DFT results

Compound; Functional; Remark; E_exch, barrier for swapping with a top-layer atom [eV]
individual Ni atom on the (100) surface of Rh; r2SCAN+rVV10; "this method missed its lab check on barriers; the program warned about an electronic state"; 1.305
one adsorbed Mo atom on a (110)-oriented Cu substrate compressed by 3% along both in-plane directions; r2SCAN+rVV10; "not checked against measurements; the adatom is metastable, as it's lower once it enters or rearranges the surface; the adatom is partly embedded, or the surface buckles under it"; 0.018